Simulation summary

DD-PBE0 on r2SCAN+rVV10 geometries predicts that perovskite (SrTiO3)_8 containing 2 Sr-site Ca and 2 Ti-site Hf (one quasi-random cell, stress-free, space group P1) (remark: not checked against measurements) has a computed band gap of 4.09 eV.